{"formula": "ZrO2", "sg": "Pca21", "case": "interstitial Na", "xc": "DD-RSH-CAM", "remark": "this charge state isn't settled", "Na–O nearest-neighbour bond length for charge +1 [Å]": 2.00, "Na–O nearest-neighbour bond length for charge -1 [Å]": 2.03}